Computed values

r²SCAN+rVV10 gives a (Sc_Al)₂ complex at the 180° domain wall lying in the (10-10) plane of wurtzite AlN (the zigzag inversion boundary IDB*, charge 0, defect at (0.333, 0.667, 0) and (-0.333, 0.333, 0.5) of the non-polar parent's cell, one defect per 93 Å² of wall) a shortest bond of Sc (at its best place at the wall) of 2.02 Å, a Bader charge of Sc (at its best place at the wall) of 1.88 e, a shortest bond of Sc (in its preferred domain) of 2.03 Å and a Bader charge of Sc (in its preferred domain) of 1.88 e.

r²SCAN+rVV10 gives an associated pair of B-on-Al and Sc-on-Al defects in wurtzite AlN, located at the 180° domain wall with wall plane (11-20) (the armchair inversion boundary, charge 0, defect at (0.333, 0.667, 0) and (-0.667, -0.333, 0) of the non-polar parent's cell, one defect per 107 Å² of wall) a shortest bond of Sc (in its preferred domain) of 2.03 Å and a Bader charge of Sc (in its preferred domain) of 1.88 e.

r²SCAN+rVV10 gives tetragonal PbTiO3 with Sc replacing Ti at a head-to-tail 90° (101) domain wall (charge -1, defect at (0.5, 0.5, 0.5) of the non-polar parent's cell, one defect per 89 Å² of wall) a shortest bond of Sc (at its best place at the wall) of 2.01 Å, a Bader charge of Sc (at its best place at the wall) of 2.09 e, a shortest bond of Sc (in its preferred domain) of 1.97 Å and a Bader charge of Sc (in its preferred domain) of 2.08 e.

r²SCAN+rVV10 gives Sc dopant on the Hf site at the 180° (100) domain wall in orthorhombic Pca2_1 HfO2 (with the tetragonal pattern kept and the polar layers in register, charge -1, defect at (0, 0, 0) of the non-polar parent's cell, one defect per 51 Å² of wall) a shortest bond of Sc (at its best place at the wall) of 2.04 Å, a Bader charge of Sc (at its best place at the wall) of 2.13 e, a shortest bond of Sc (in its preferred domain) of 2.04 Å and a Bader charge of Sc (in its preferred domain) of 2.14 e.